DFT results

Within HSE06, Zr-site Rh in baddeleyite (zirconium dioxide) (charge 0, spin 1/2, about C1 symmetry, nucleus: Rh with 6 O at 1.90 to 2.21 Å, part of the defect and with the most spin) is found to have a ∫(ρ↑ − ρ↓) dV over the atom's Voronoi cell of 0.706 electrons, a net s-electron spin within the atom's projector augmented-wave sphere of 0.003 electrons, a p contribution to the site's PAW-sphere spin magnetisation of 0.003 electrons and a d-orbital spin population in the atom's PAW sphere of 0.691 electrons.

A pair made of Hf-site Mg and Hf-site Ta in ferroelectric orthorhombic hafnia (charge 0, spin 1/2, about C1 symmetry, nucleus: Hf with 7 O at 2.01 to 2.24 Å, 2.24 Å from the atom with the most spin) was studied in HSE06 (remark: this charge is never the stable one; the electron may be partly the host's own), where its ∫(ρ↑ − ρ↓) dV over the atom's Voronoi cell equals -0.012 electrons, its p contribution to the site's PAW-sphere spin magnetisation equals -0.001 electrons and its d-orbital spin population in the atom's PAW sphere equals -0.011 electrons.